Calculated properties

formula	system	functional	remark	vertical ionization energy [eV]	adiabatic ionization energy [eV]	vertical electron affinity [eV]	adiabatic electron affinity [eV]	anion vertical detachment energy [eV]
gaseous W(PF3)4	name: tetrakis(trifluorophosphine)tungsten	r2SCAN-D4//ωB97X-D3(BJ)	not checked against measurements	8.70	8.21	2.24	2.65	2.90